DFT results

According to RPBE on rescaled r2SCAN geometries, the Si_Mo + O_i defect complex in Mo [Im-3m] (cell with 108 lattice sites, defect–defect distance 3.30 Å, 2 bridging host atoms, O 4-fold coordinated to Mo) (remark: not checked against measurements; the interaction reaches far, so further shells and periodic images may matter) has an E_bind (> 0 attractive, < 0 repulsive) of 0.143 eV.